DFT results

Formula, Case, Method, Remark, Stable charge state in the p-type limit (E_F at the top of the 4H-SiC valence band) [e], Stable charge state at the CBM of 4H-SiC [e]
interstitial O near the interface of SiO2 on the polar faces of 4H-SiC, "2.0 Å into the amorphous SiO2 from interface 2, the C face, (000-1), of 4H-SiC against SiO2, bonded to 1 O + 1 Si at charge 0, bonded to 2 Si at charge -2", HISS, one site in one model; shallow levels aren't counted; its rebonding leaves an atom further out short of a bond; its depth differs with its charge, 0.00, -2